Calculated properties

1. V_O with NH added, near the amorphous SiO2/amorphous InGaZnO4 interface, 2.2 angstroms inside the InGaZnO4 (amorphous) from interface 1: HSE06 (remark: one site in one model; the passivant doesn't stay bonded at the defect; a nearby site is lower; a lower state of another sort isn't counted; includes a wider rearrangement of the stack; an unsure charge correction; this method missed its lab check) transition level above valence band of amorphous InGaZnO4 (+6/+5) 1.43 eV
2. N_O-H complex near the a-Al2O3/a-InGaZnO4 interface, 6.6 angstroms inside the InGaZnO4 (amorphous) from interface 2: TASK (remark: one site in one model; a metastable level in HSE06; the glass itself may hold the carrier; the passivant doesn't stay bonded at the defect; includes a wider rearrangement of the stack; an unsure charge correction; its depth differs with its charge; the same calculation in HSE06 missed its lab check) transition level above valence band of amorphous InGaZnO4 (+6/+5) 2.23 eV, transition level above valence band of amorphous InGaZnO4 (+3/+2) 0.00 eV
3. C_O-F complex near the a-HfO2/a-InGaZnO4 interface, 6.1 angstroms inside the InGaZnO4 (amorphous) from interface 1: r²SCAN (remark: one site in one model; one charge is only metastable; includes a wider rearrangement of the stack; an unsure charge correction; the same calculation in HSE06 missed its lab check) transition level above valence band of amorphous InGaZnO4 (+5/+4) 6.07 eV, transition level above valence band of amorphous InGaZnO4 (+5/+3) 3.06 eV